Computed values

CN4Si2 (No. 41), As interstitial (As_i) by r²SCAN with HSE06 band edges (remark: a lower state may be missing; a further charge may be stable) => upper limit of the stable charge-state range 3 e
ordered In0.75Al0.25As (No. 215), substitutional Na on the In site (Na_In), an ordered alloy by HSE => upper limit of the stable charge-state range 0.00 e, lowest stable charge state q -2 e
AlSb, substitutional Ta on the Al site (Ta_Al) by DD-RSH-CAM (remark: a further charge may be stable) => upper limit of the stable charge-state range 1 e
sinoite (N2OSi2), Mn interstitial (Mn_i) by HSE (remark: a lower state may be missing; this method missed its lab check) => upper limit of the stable charge-state range 2 e, lowest stable charge state q -3 e
zinc-blende InAs (F-43m), Ag on In's site by r²SCAN+rVV10 with HSE06 band edges (remark: a further charge may be stable; this method missed its lab check) => upper limit of the stable charge-state range 0.00 e, lowest stable charge state q -1 e
baddeleyite (O2Zr), substitutional Sb on the Zr site (Sb_Zr) by HSE (remark: this method missed its lab check) => upper limit of the stable charge-state range 1 e, lowest stable charge state q -1 e
GaInO4Zn (No. 160), substitutional Ce on the In site (Ce_In) by HSE (remark: a further charge may be stable; not checked against measurements) => upper limit of the stable charge-state range 1 e, lowest stable charge state q 0.00 e
FeSi-type RuSi, substitutional As on the Si site (As_Si) by r²SCAN with HSE06 band edges (remark: a further charge may be stable; this method missed its lab check) => upper limit of the stable charge-state range 1 e, lowest stable charge state q 0.00 e
corundum (Al2O3), substitutional Ru on the Al site (Ru_Al) by r²SCAN with HSE06 band edges => upper limit of the stable charge-state range 2 e
monoclinic As2Se3, W interstitial (W_i) by r²SCAN+rVV10 with HSE06 band edges (remark: a lower state may be missing; a charge may not be stable) => upper limit of the stable charge-state range 3 e
CuAu-ordered GaAlAs2, Bi on Al's site, an ordered alloy by HSE (remark: a further charge may be stable) => upper limit of the stable charge-state range 2 e, lowest stable charge state q 0.00 e
hexagonal CdS, substitutional P on the S site (P_S) by r²SCAN+rVV10 with HSE06 band edges (remark: a further charge may be stable; this method missed its lab check) => upper limit of the stable charge-state range 3 e, lowest stable charge state q -1 e
InN, Ti interstitial (Ti_i) by HSE (remark: a lower state may be missing; a further charge may be stable; this method missed its lab check) => upper limit of the stable charge-state range 4 e, lowest stable charge state q 0.00 e
AlAs, Li interstitial (Li_i) by DD-RSH-CAM (remark: a lower state may be missing; this method missed its lab check) => upper limit of the stable charge-state range 1 e, lowest stable charge state q 0.00 e
SeZn, substitutional As on the Zn site (As_Zn) by r²SCAN with HSE06 band edges (remark: a charge may not be stable) => upper limit of the stable charge-state range 2 e
2H-Se2W (No. 194), K interstitial (K_i) by r²SCAN+rVV10 with HSE06 band edges (remark: a lower state may be missing) => upper limit of the stable charge-state range 1 e, lowest stable charge state q 0.00 e
InAl7N8 (Cm), Ru on In's site, an ordered alloy by HSE => upper limit of the stable charge-state range 2 e, lowest stable charge state q -2 e
3C-CSi (No. 216), substitutional S on the C site (S_C) by r²SCAN with HSE06 band edges (remark: a further charge may be stable) => upper limit of the stable charge-state range 2 e, lowest stable charge state q 0.00 e
tetragonal BaTiO3 (P4mm), interstitial Cu by r²SCAN with HSE06 band edges (remark: the perfect host is probably unstable at 0 K; a further charge may be stable; a lower state may be missing) => upper limit of the stable charge-state range 3 e, lowest stable charge state q 0.00 e
InP, substitutional Na on the In site (Na_In) by DD-RSH-CAM (remark: a further charge may be stable) => upper limit of the stable charge-state range 0.00 e, lowest stable charge state q -2 e
normal spinel Al2MgO4, substitutional Hf on the Al site (Hf_Al) by DD-RSH-CAM (remark: a lower state may be missing; a further charge may be stable; this method missed its lab check) => upper limit of the stable charge-state range 1 e
2H-MoSe2, substitutional Mg on the Mo site (Mg_Mo) by DD-RSH-CAM => upper limit of the stable charge-state range 0.00 e, lowest stable charge state q -2 e
BN (F-43m), P on B's site by DD-RSH-CAM (remark: a further charge may be stable) => upper limit of the stable charge-state range 2 e, lowest stable charge state q 0.00 e
AsGa, substitutional Cu on the Ga site (Cu_Ga) by HSE (remark: a further charge may be stable; this method missed its lab check) => upper limit of the stable charge-state range 0.00 e, lowest stable charge state q -2 e